Simulation summary

r2SCAN+rVV10 predicts that orthorhombic C7H7N3O3 (Pmn2_1) has an electron mass (along c) of 4.6 m_e, an electron mass (along a) of 10 m_e and an electron mass (along b) of 10 m_e. r2SCAN predicts that tetragonal CeTa4O12 (I4/mmm) has an electron mass (in the ab plane) of 13 m_e and an electron mass (along c) of 15 m_e. r2SCAN gives AgBi2RuO6 (R3) an electron mass (in the ab plane) of 2.5 m_e and an electron mass (along c) of 3.1 m_e. r2SCAN gives Na2Ti(PO4)2 (P-3) an electron mass (in the ab plane) of 5.4 m_e.